Ir2PtPdSi4 (Pm) was studied in r2SCAN, where its N(E) within ~0.2 eV of EF equals 0.134 states/eV per atom.

Within LAK, V2Se5 (Pbam, no. 55) (remark: doubtful: it includes the strain energy of another functional's geometry) is found to have an energy relative to the I4/mmm phase of -97.48 meV/atom.

B3NP2 (Imm2) was studied in PET-OMAD-S (machine-learned potential), where its cell volume per atom equals 9.5 Å3/atom.

ordered Ba0.5Sr0.5Hf0.5Zr0.5O3 (R-3m, no. 166) (+1% uniaxial strain along [1-100]) was studied in PET-MAD-S 1.6 (machine-learned potential), where its cell volume per atom equals 14.5 Å3/atom.

Within PBE, Ni4Ag3In3 (P2/m, no. 10) (+1.5% biaxial strain in the (100) plane) is found to have a longest Ni–neighbour distance in the first coordination sphere of 2.994 Å and a strain along the (100) plane normal of -1.018 %.

CrSi2-type TaGe2 (-1.5% biaxial strain in the (10-10) plane) was studied in PET-MAD-S 1.6 (machine-learned potential), where its strain energy equals 8.229 meV/atom and its direction-averaged in-plane stress σip (positive for tension) equals -5.716 GPa.

AlB2N3 (Amm2) (at 1 GPa) was studied in rev-vdW-DF2, where its cell volume per atom equals 9.9 Å3/atom.

Within PBEsol, a two-dimensional (2D) nanosheet of As (-1% biaxial strain in its plane) (remark: doubtful) is found to have a strain energy of 2.306 meV/atom.

SrAl2ZrO6 (P4/mmm) (on the lattice of BaAl2ZrO6) was studied in PBE, where its avg. NN distance rNN equals 2.024 Å and its Sr-site bond length averaged over the 12 nearest neighbours equals 2.795 Å.

Within PBEsol, SnSSe (Imma) (remark: doubtful: it includes the strain energy of another functional's geometry) is found to have a formation enthalpy of -0.43 eV per atom.

Within PBEsol, Co3Pd (P4/mmm, no. 123) is found to have a net magnetic moment μ of 1.34 μB per atom.

Within PBE0@PBE, BaCdTe2 (R-3m, no. 166) (at 6 GPa) is found to have a computed smallest direct gap of 2.634 eV.

YPt2Sb2 (I4/mmm, no. 139) was studied in PET-OMat-S (machine-learned potential), where its cell volume per atom equals 23.2 Å3/atom.

WMoCo6 (P-6m2) (-1% biaxial strain in the (0001) plane) was studied in LDA, where its net magnetic moment μ equals 0.10 μB per atom.

ordered SbTe0.5Se0.5 (R-3m, no. 166) was studied in PBEsol (remark: doubtful), where its ⟨vF⟩ equals 10.45 10⁵ m/s.

Within r2SCAN+rVV10, AuCu2Sn (Amm2, no. 38) is found to have a computed Eg of 0.00 eV.